First-principles data

wurtzite GaN, point defect Sr$_{\mathrm{Ga}}$, charge 0, spin 1/2, about Cs symmetry, nucleus: Ga with 4 N at 1.94 to 2.00 Å, 4.94 Å from the atom with the most spin | HSE06 hybrid DFT | ⁶⁹Ga quadrupole coupling constant: 10.1 MHz | quadrupole asymmetry parameter: 0.20 | local spin population from Voronoi analysis: 0.000 electrons